Calculated properties

formula  theory  result
Cd-AlAsO4 (ATS, H⁺ form)  Ours   (rVV10)  −ΔE_ads(NH3) 115 kJ/mol; −ΔE_ads(H2O) 78.4 kJ/mol; −ΔE_ads(PH3) 64.6 kJ/mol; restricting pore diameter 5.9 angstrom
Zn-substituted CHA-type AlPO4 in the H-form  Ours   (PBE-D4)  −ΔE_ads(NH3) 155 kJ/mol; −ΔE_ads(H2O) 88.6 kJ/mol; −ΔE_ads(PH3) 96.0 kJ/mol; restricting pore diameter 3.4 angstrom
Si-GaPO4 (ATS, H⁺ form)  r2SCAN-D4  −ΔE_ads(NH3) 120 kJ/mol; −ΔE_ads(H2O) 67.8 kJ/mol; −ΔE_ads(PH3) 41.5 kJ/mol